Calculated properties

Task: estimate the ωB97M-V//ωB97X-D3(BJ) result for the gas-phase insertion reaction of SiH$_{2}$ with Al(CH$_{3}$)$_{2}$Cl giving Al(SiH$_{2}$Cl)(CH$_{3}$)$_{2}$.
Answer: H(products) − H(reactants) at 298 K -134.2 kJ/mol, reaction free energy ΔG at 100 °C and 1 bar -81.8 kJ/mol, reaction free energy ΔG at 200 °C and 1 bar -67.0 kJ/mol, reaction free energy ΔG at 300 °C and 1 bar -52.3 kJ/mol and reaction free energy ΔG at 400 °C and 1 bar -37.7 kJ/mol

Q: What does DFT-r2SCAN give for a free-standing (11$\bar{2}$0) nanofilm (thickness 1.76 nm) of Ru [P6$_{3}$/mmc, #194] (thickness 13 ML, temperature 300 K, current direction [0001], resolved by atomic-sphere weights) (remark: magnetic here, unlike the bulk, perhaps spuriously; functionals differ widely on its moments)?
A: The G$_{layer}$/G$_{total}$ (ballistic, layer 7 from the top) is 7.2 %.

Task: estimate the optB88-vdW on rev-vdW-DF2 geometries result for an ordered monolayer of the thiol C2H6S (R-SH → RS* + H*, R = ethyl, H* on a surface anion) on bare α-Al2O3(0001) (3.41 molecules per nm², 2 per cell) (remark: not checked against measurements).
Answer: reaction energy per molecule relative to the uncoated surface and gas-phase molecules (negative = favorable) -1.69 eV

Task: estimate the r²SCAN-D4/SMD//B3LYP-D4 result for the Y-O bond-breaking reaction in aqueous etching of Y silicate by the F⁻ ion (cluster model Y(OH)$_{2}$(H$_{2}$O)-OSi(OH)$_{3}$) (extra explicit H2O: 3, etchant: 1 mol/L, path: alternative to lowest found, mechanism: metal binds incoming group first) (remark: this method missed its lab check; the metal has fewer neighbors than in many solids, so may react far more easily than its film; the metal may hold too few waters; ωB97M-V's barriers on metals are below measured ones; forms with a further bridge, which can be much lower, were left out).
Answer: Gibbs energy of activation at 25 °C taken as the largest increase from the reactants or any preceding minimum 34.2 kJ/mol

Task: estimate the scalar-relativistic MP2 result for a neutral Ar atom interacting with a neutral Tl atom in vacuum (lowest state found, impact parameter b = 0, vs. E$_{cm}$) (remark: not checked against measurements; lacks spin-orbit coupling, which matters here).
Answer: turning-point distance for a collision energy of 1 eV 2.435 Å, turning-point distance for a collision energy of 3 eV 2.130 Å, turning-point distance for a collision energy of 10 eV 1.780 Å, turning-point distance for a collision energy of 30 eV 1.466 Å and turning-point distance for a collision energy of 100 eV 1.138 Å

Task: estimate the PBEsol on r²SCAN geometries result for Cu migration by the vacancy mechanism in ZrN [Fm-3m] (on N's site, paired with a vacancy of N) (remark: the same calculation in r2SCAN missed its lab check).
Answer: diffusion activation energy at constant vacancy concentration 2.98 eV

Q: What does r²SCAN+rVV10 give for tetragonal ZrO$_{2}$ in P42/nmc with Ce on 12.5% of cation sites, dopants filling adjacent cation planes in sequence, normal to c of the polar phase (Zr$_{28}$Ce$_{4}$O$_{64}$ supercell, cell shape and volume relaxed to zero stress)?
A: The effective number of nearest neighbors of Ce is 7.8, the mean bond distance of Ce to its bonded neighbours is 2.305 Å, the effective number of nearest neighbors of Zr is 6.6, the mean bond distance of Zr to its bonded neighbours is 2.157 Å, the effective number of nearest neighbors of O is 3.4 and the mean bond distance of O to its bonded neighbours is 2.175 Å.

Task: estimate the ωB97X-D3(BJ) result for gaseous SnF3Br⁻ (doublet, anion of: bromotrifluorotin).
Answer: largest angle subtended at Sn by two F atoms 99 degrees

Q: What does rev-vdW-DF2 give for *BHI → *BI + *H over Mo(110) (remark: this method missed its lab check; the barrier may be far too high, as the path may not begin at the reactant's lowest pose; only an estimate, as no saddle converged)?
A: The activation energy (E$_{a}$) relative to the adsorbed reactant state is 0.36 eV.

Q: What does PBEsol (partly with r²SCAN force constants) + T-matrix give for B on Si's site in zinc-blende GeSi [F-43m] (ordered model, charge -1) (remark: not checked against measurements; the real, disordered material conducts heat much less well)?
A: The frequency of resonant phonon scattering is 4.4 THz.

Task: estimate the r²SCAN+rVV10 result for a freestanding (111)-oriented monoclinic Hf$_{0.5}$Zr$_{0.5}$O$_{2}$ (P21/c) thin film with a thickness of 5 cation layers (alternate-plane Hf/Zr ordering, N-for-O substitution at 1 × (2 for 3) per 49 Å² of each face) (remark: not checked against measurements).
Answer: surface stress f$_{xx}$ (x along the 7.29 Å cell edge, tensile > 0) 5.10 N/m, τ$_{⊥}$ (surface stress normal to the 7.29 Å cell edge, tension positive) 0.93 N/m and shear surface stress along the 7.29 Å cell edge (absolute value) 0.30 N/m

Q: What does r²SCAN+rVV10 give for a shorted capacitor of polar (Pca21) Hf0.5Zr0.5O2 (001) between Mo(110) electrodes (8 cation planes thick, ordered alloy, bcc Mo strained to fit the film, abrupt single-domain model, polarization counted from cubic fluorite, with Ta in place of all the outermost cations and 1/2 O added for each outermost cation at its top interface, polarized away from the top interface, planes counted from the interface that the polarization points away from) (remark: not checked against measurements)?
A: The cation ⟨q$_{Bader}$⟩ in cation layer 1 is 2.58 e, the cation ⟨q$_{Bader}$⟩ in cation layer 2 is 2.68 e, the cation ⟨q$_{Bader}$⟩ in cation layer 3 is 2.67 e, the cation ⟨q$_{Bader}$⟩ in cation layer 4 is 2.67 e, the cation ⟨q$_{Bader}$⟩ in cation layer 5 is 2.67 e and the cation ⟨q$_{Bader}$⟩ in cation layer 6 is 2.67 e.

Task: estimate the r²SCAN-D4//ωB97X-D3(BJ) result for F atom loss from gaseous HfHF$_{2}$ to form HfHF (remark: not checked against measurements).
Answer: bond dissociation energy at 0 K 7.17 eV

Task: estimate the r²SCAN+rVV10 result for the removal of one surface atom as IrBr3(g) on bare Ir(111) following bromine adsorption, 3.9 × 10¹⁴ cm⁻² Br added (in-plane supercell area: 0.76 nm2) (remark: not checked against measurements; an upper bound).
Answer: removal energy at the easiest site found, with any ligands taken from the surface 9.01 eV

Task: estimate the rev-vdW-DF2 result for an ordered monolayer of the aminosilane C10H17NSi (O-H* + R-SiMe2(NMe2) → O-SiMe2R* + HNMe2, R = phenyl) on α-quartz SiO$_{2}$(0001) slab with a geminal hydroxyl coverage of 9.7 OH/nm² (surface density 1.95 molecules per nm², 2 in each cell).
Answer: mean count of surface attachment bonds 1 per molecule and average Si–O bond length (molecule–surface) 1.69 Å

Q: What does transition-state theory with Eckart tunneling on PBE0-D3(BJ)//ωB97X-D3(BJ) give for the gas-phase ligand-exchange reaction Ta(CH$_{3}$)$_{3}$Cl$_{2}$ + Si$_{2}$H$_{6}$ → TaH(CH$_{3}$)$_{3}$Cl + SiH$_{3}$SiH$_{2}$Cl (remark: not checked against measurements)?
A: The log₁₀ of the rate coefficient in cm³ molecule⁻¹ s⁻¹ at 100 °C in the high-pressure limit is -28.9, the log₁₀ of the rate coefficient in cm³ molecule⁻¹ s⁻¹ at 200 °C in the high-pressure limit is -25.9, the log₁₀ of the rate coefficient in cm³ molecule⁻¹ s⁻¹ at 300 °C in the high-pressure limit is -23.8 and the log₁₀ of the rate coefficient in cm³ molecule⁻¹ s⁻¹ at 400 °C in the high-pressure limit is -22.4.

Task: estimate the HSE06 on r²SCAN geometries result for an O atom (neighbours Ga at 1.81 Å (which has 4 O), Zn at 1.88 Å (4 O), Ga at 1.88 Å (3 O); 2.51 Å from the defect) at an O vacancy holding one H (charge 0; as H on metal; the missing O was bonded to 2 Ga and 2 Zn; nearest metals Ga at 1.9 Å, Zn at 2.1 Å, Ga at 2.1 Å, Zn at 3.2 Å and Ga at 3.2 Å) in amorphous Ga-Zn oxide (Ga:Zn = 2:1) (remark: not checked against measurements; a learned potential made the glass; this form is never the stable one in HSE06).
Answer: ¹⁷O a$_{iso}$ -21.4 MHz, smallest-magnitude ¹⁷O A-tensor principal component -14.2 MHz, intermediate-magnitude ¹⁷O A-tensor principal component -14.6 MHz and largest-magnitude principal value of the ¹⁷O hyperfine tensor -35.4 MHz

Task: estimate the ωB97X-D3(BJ) result for the Al(CH$_{3}$)$_{2}$Cl···H$_{2}$O$_{2}$ precursor complex on the gas-phase protolysis pathway to Al(CH$_{3}$)$_{2}$(OOH) + HCl (singlet spin state).
Answer: S$_{rel}$ (298 K, 1 bar, separated reactants as zero) -164.7 J/(mol K) and Hirshfeld charge of the first reactant fragment -0.20 e

Q: What does r²SCAN on r²SCAN+rVV10 geometries give for the reaction Si-C + H2O → Si-OH + H-C of one molecule with one Si-C bond in amorphous organosilica (SiCOH) with a quarter of its siloxane linkages replaced by Si-CH$_{2}$-Si (represented by Si$_{32}$C$_{16}$O$_{48}$H$_{32}$) (a single typical 1.87 Å bond between the attacked Si (bound to 2 O, 2 C) and the leaving C (bound to 2 H, 2 Si, angles to the bond 108°, 108°, 120°)) (remark: barely checked against measurements; the glass is a bond-switching model; probably about 0.2 eV too low, to judge by coupled cluster on molecules)?
A: The energy of the transition state with respect to the separated reactants (free molecule and glass) is 2.01 eV and the activation energy relative to the molecule's lowest-energy state next to the bond is 2.28 eV.

Task: estimate the PBEsol + Boltzmann transport with a constant relaxation time result for the scandium nickel phosphide ScNiP [Pnma, #62] (r2SCAN-relaxed structure, b < a < c) (remark: the same calculation in r2SCAN missed its lab check on Hall coefficients for a constant mean free path; its Fermi surface is small, so slight doping could change this greatly; the mean Hall coefficient's sign depends on the scattering that is assumed; so anisotropic that a polycrystal's value can lie far from the mean).
Answer: ordinary low-field Hall coefficient R$_{H}$ for B ∥ a at 295 K (negative for electrons) -266 ×10⁻¹⁰ m³/C, normal Hall coefficient at 295 K (low field along b, negative for n-type conduction) 96.3 ×10⁻¹⁰ m³/C, ordinary weak-field Hall coefficient at 295 K with the field along the c axis (negative for electron-like carriers) 282 ×10⁻¹⁰ m³/C and ordinary Hall effect (OHE) coefficient averaged over orientations at 295 K (weak field, negative for electrons) 37.5 ×10⁻¹⁰ m³/C

Q: What does PBE0-D3(BJ)//ωB97X-D3(BJ) give for the gas-phase dissociation Si(OMe)3(StBu) → Si(OMe)2(StBu) + OCH3 (remark: not checked against measurements)?
A: The bond dissociation energy at 0 K is 4.85 eV.

Q: What does r²SCAN + T-matrix and Boltzmann transport give for a Bi-on-Ga substitution in gallium arsenide GaAs (neutral, defect concentration 1 × 10²⁰ cm⁻³) (remark: this method missed its lab check)?
A: The reduction in lattice thermal conductivity at 300 K is 56 % and the increase in thermal resistivity at 300 K is 30 m K/kW.

Task: estimate the r²SCAN+rVV10//rev-vdW-DF2 result for NH$_{3}$* + O* → NH$_{2}$* + OH* on δ-Ni$_{2}$Si(100) (Ni termination, b < a < c) (remark: not checked against measurements).
Answer: ΔE$_{rxn}$ (species adsorbed separately) -0.01 eV

Task: estimate the PBE0-D3(BJ)//ωB97X-D3(BJ) result for the gas-phase ligand-exchange reaction Sn(CH$_{3}$)$_{4}$ + AlH$_{3}$ → SnH(CH$_{3}$)$_{3}$ + AlH$_{2}$(CH$_{3}$) (remark: not checked against measurements).
Answer: activation enthalpy at 298 K relative to the separated reactants on the singlet surface 8.9 kJ/mol

Task: estimate the transition-state theory on r²SCAN+rVV10 (no better than guessing on published processes) result for the initial uptake of tricarbonyl(trimethylenemethane)ruthenium after the inhibitor 1,3-dimethylimidazol-2-ylidene (100 Pa; a full layer wherever it stays) on bare Ru(0001) vs. methylated amorphous SiO$_{2}$ standing in for SiOCH, σ(Si-CH$_{3}$) = 2.8 nm⁻², σ(OH) = 1.4 nm⁻² (precursor partial pressure 10 Pa) (remark: this method missed its lab check on sticking probabilities; first steps on ideal surfaces, not a film's selectivity; one patch of a glass that a learned potential made; the limits are for a further step that takes 1 s or no time; the slab may have a lower form; this approach missed its lab check on selectivity; uptake on Ru(0001) may be too low; uptake on SiOCH may be too low).
Answer: lower limit of log10 of the uptake-rate ratio Ru(0001)/SiOCH at 250 °C -29.5, lower limit of log10 of the uptake-rate ratio Ru(0001)/SiOCH at 350 °C -24.9, upper bound for the uptake rate on Ru(0001) relative to that on SiOCH, as log10, at 250 °C -28.1 and upper bound for the uptake rate on Ru(0001) relative to that on SiOCH, as log10, at 350 °C -21.6

Q: What does PW6B95-D3(BJ)//ωB97X-D3(BJ) give for the gas-phase ligand-exchange reaction IrF$_{6}$ + SiH$_{2}$I$_{2}$ → IrF$_{5}$I + SiH$_{2}$FI (remark: not checked against measurements; strong spin-orbit coupling is left out)?
A: The H(products) − H(reactants) at 298 K is -133.2 kJ/mol.

Q: What does transition-state theory on rev-vdW-DF2//r²SCAN+rVV10 give for the reaction Hf(OtBu)4 → Hf(OtBu)3* + OtBu* (Hf(OtBu)4 = tetrakis(tert-butoxo)hafnium) at a full inhibitor layer of trimethoxy(propyl)silane (bound by Si(nPr)(OMe)3 → SiC5H13O2* + CH2O* + ½ H2; 2.0 per nm²) on bare W(110) (1.48 nm² cell, gas at 10 Pa) (remark: not checked against measurements; from a constrained structure, not a true saddle; the final products' energy is unknown; the inhibitors move aside, over an unknown barrier; with estimated vibrations)?
A: The log10 of the net rate per site in s⁻¹ at 150 °C, ignoring competing reactions is -52.9, the log10 of the net rate per site in s⁻¹ at 250 °C, ignoring competing reactions is -44.2 and the log10 of the net rate per site in s⁻¹ at 350 °C, ignoring competing reactions is -38.2.

Q: What does r²SCAN+rVV10//rev-vdW-DF2 give for Al(CH$_{3}$) adsorbed on Rh(111) (periodic surface cell of 1.01 square nanometres) (remark: not checked against measurements; the slab's lower magnetic state isn't used)?
A: The mean energy of formation per adsorbate from Al(s), CH$_{4}$(g) and H$_{2}$(g) at 1.0 per nm² is -1.39 eV, the mean energy of formation per adsorbate from Al(s), CH$_{4}$(g) and H$_{2}$(g) at 4.0 per nm² is -1.56 eV, the mean energy of formation per adsorbate from Al(s), CH$_{4}$(g) and H$_{2}$(g) at 6.0 per nm² is -1.59 eV, the mean energy of formation per adsorbate from Al(s), CH$_{4}$(g) and H$_{2}$(g) at 7.0 per nm² is -1.59 eV, the mean energy of formation per adsorbate from Al(s), CH$_{4}$(g) and H$_{2}$(g) at 7.9 per nm² is -1.55 eV and the mean energy of formation per adsorbate from Al(s), CH$_{4}$(g) and H$_{2}$(g) at 8.9 per nm² is -1.46 eV.

Q: What does DFT-r2SCAN give for an O atom (bonded to 1 In, 1 Ga and 2 Zn; 2.89 Å from the defect) at interstitial H (charge +1; as a hydroxyl; nearest metals Zn at 2.4 Å, Zn at 2.6 Å, In at 2.7 Å, In at 2.9 Å and Zn at 3.0 Å) in amorphous In-Ga-Zn oxide (In:Ga:Zn = 5:1:6) (remark: such values missed their lab check; a learned potential made the glass)?
A: The oxygen-17 quadrupolar coupling C_Q is -2.25 MHz and the quadrupole asymmetry parameter η is 0.82.

Q: What does DFT-r2SCAN give for the polar Pca2₁ phase of ZrO$_{2}$ with 9.38 cat.% Pb and compensating vacancies on 4.69% of O sites (unstressed, disorder represented by a single Zr$_{29}$Pb$_{3}$O$_{61}$ quasirandom cell) (remark: not checked against measurements)?
A: The K$_{VRH}$ is 154 GPa and the Hill average of the shear modulus, μ$_{H}$ is 80 GPa.

Task: estimate the r²SCAN on HSE06 geometries result for a N interstitial in zinc blende BN (charge +1, spin 1, about D2d symmetry, nucleus: B with 4 N at 1.54 to 1.57 Å, 3.6 Å from the atom with the most spin, mean of 8 alike).
Answer: ¹¹B quadrupolar coupling constant C$_{Q}$ -0.21 MHz and Voronoi spin population of the atom 0.009 electrons

Task: estimate the RPBE//rev-vdW-DF2 result for HCHO adsorbed on Si-terminated tetragonal WSi2(112) (remark: the same calculation in rev-vdW-DF2 missed its lab check on binding energies).
Answer: harmonic ΔG$_{ads}$ at 200 °C, 10 Pa 0.07 eV, harmonic ΔG$_{ads}$ at 300 °C, 10 Pa 0.33 eV and harmonic ΔG$_{ads}$ at 400 °C, 10 Pa 0.59 eV